Q: What does PBEsol give for MnHg₃Se₄ (#215)?
A: The frequency of the lowest Γ-point optical mode (negative values denote imaginary frequencies) is 18.62 cm^-1.

Q: What does r2SCAN give for Ag2Li2TiS4 (I-42m) (-2% uniaxial strain along [001])?
A: The V/N is 20.9 Å³/atom.